DFT results

NiAgAs$_{2}$ (nickel silver arsenide) (No. 164) was studied in DFT (r2SCAN), where its reflectivity at 450 nm equals 55 %, its reflectivity at 550 nm equals 62 %, its reflectivity at 633 nm equals 63 % and its reflectivity at 650 nm equals 63 %.
the Mg-Ir-Pt compound Mg$_{6}$IrPt$_{5}$ (No. 65) was studied in DFT (r2SCAN), where its reflectivity at 450 nm equals 59 %, its reflectivity at 550 nm equals 64 %, its reflectivity at 633 nm equals 67 % and its reflectivity at 650 nm equals 68 %.
La$_{5}$PtSe$_{4}$ (lanthanum platinum selenide) (No. 139) was studied in r2SCAN+rVV10, where its reflectivity at 450 nm equals 19 %, its reflectivity at 550 nm equals 18 %, its reflectivity at 633 nm equals 27 % and its reflectivity at 650 nm equals 32 %.
Within DFT (r2SCAN), W$_{2}$IrB$_{2}$ (tungsten iridium boride) (No. 71) is found to have a reflectivity at 450 nm of 56 %, a reflectivity at 550 nm of 58 %, a reflectivity at 633 nm of 60 % and a reflectivity at 650 nm of 60 %.
Zr$_{3}$RhAl$_{3}$Ge$_{2}$ (zirconium rhodium aluminum germanide) (No. 189) was studied in DFT (r2SCAN), where its reflectivity at 450 nm equals 48 %, its reflectivity at 550 nm equals 49 %, its reflectivity at 633 nm equals 54 % and its reflectivity at 650 nm equals 55 %.
the Y-Au-Zn-Al compound YAu$_{2}$ZnAl (No. 119) was studied in DFT (r2SCAN), where its reflectivity at 450 nm equals 50 %, its reflectivity at 550 nm equals 50 %, its reflectivity at 633 nm equals 69 % and its reflectivity at 650 nm equals 74 %.
hafnium nitride (HfN) (No. 194) was studied in DFT (r2SCAN), where its reflectivity at 450 nm equals 28 %, its reflectivity at 550 nm equals 32 %, its reflectivity at 633 nm equals 49 % and its reflectivity at 650 nm equals 50 %.
Within DFT (r2SCAN), the Pd-Cu-Au compound PdCu$_{4}$Au$_{5}$ (No. 123) is found to have a reflectivity at 450 nm of 53 %, a reflectivity at 550 nm of 63 %, a reflectivity at 633 nm of 70 % and a reflectivity at 650 nm of 72 %.
YMgRh2 (P4/mmm) was studied in DFT (r2SCAN), where its reflectivity at 450 nm equals 47 %, its reflectivity at 550 nm equals 55 %, its reflectivity at 633 nm equals 57 % and its reflectivity at 650 nm equals 57 %.
PrRuGe (P4/nmm) was studied in DFT (r2SCAN), where its reflectivity at 450 nm equals 45 %, its reflectivity at 550 nm equals 50 %, its reflectivity at 633 nm equals 45 % and its reflectivity at 650 nm equals 44 %.
Within DFT (r2SCAN), SrCa$_{2}$Pt$_{7}$B$_{2}$ (strontium calcium platinum boride) (No. 166) is found to have a reflectivity at 450 nm of 51 %, a reflectivity at 550 nm of 59 %, a reflectivity at 633 nm of 63 % and a reflectivity at 650 nm of 64 %.
Within DFT (r2SCAN), LaSnS$_{3}$ (lanthanum tin sulfide) (No. 62) is found to have a reflectivity at 450 nm of 32 %, a reflectivity at 550 nm of 34 %, a reflectivity at 633 nm of 30 % and a reflectivity at 650 nm of 31 %.